H2O on Cp-precovered Rh(211) (1.7 Cp/nm²) (A = 1.78 nm²) was studied in rev-vdW-DF2 (remark: the search may have missed a lower arrangement of the layer), where its shortest O-Rh distance (adsorbate O, surface Rh) equals 2.33 angstrom and its longest O-H bond length in the adsorbate equals 0.99 angstrom.